DFT results

At the SevenNet-0 (machine-learned potential) level, PdAg2CuIn2 in P3m1 shows a single-crystal elastic constant C11 of 106.7 GPa, a single-crystal elastic constant C12 of 99.80 GPa, a single-crystal elastic constant C13 of 74.53 GPa, a single-crystal elastic constant C33 of 140.4 GPa and a single-crystal elastic constant C44 of 0.81 GPa. At the GGA-PBEsol level, Na2ZnSiTe4 in I-4 (remark: doubtful: the cell is unstable against strain in DFT) shows a single-crystal elastic constant C11 of 46.90 GPa, a single-crystal elastic constant C12 of 21.74 GPa, a single-crystal elastic constant C13 of 20.63 GPa, a single-crystal elastic constant C33 of 18.07 GPa and a single-crystal elastic constant C44 of 11.06 GPa. According to PET-OMat-S (machine-learned potential), Ru13Sn3 intermetallic in Pm-3m has a single-crystal elastic constant C11 of 139.3 GPa, a single-crystal elastic constant C12 of 254.9 GPa and a single-crystal elastic constant C44 of 111.4 GPa. At the r2SCAN meta-GGA level, CoFe7 intermetallic in Fm-3m (remark: doubtful: the cell is unstable against strain in DFT) shows a single-crystal elastic constant C11 of 30.83 GPa, a single-crystal elastic constant C12 of 248.1 GPa and a single-crystal elastic constant C44 of -17.74 GPa.